With r2SCAN, we obtain for Co5CrP [P4/mmm, #123] an average QTAIM charge of Cr of 0.78 e, an average QTAIM charge of Co of -0.07 e and an average QTAIM charge of P of -0.45 e.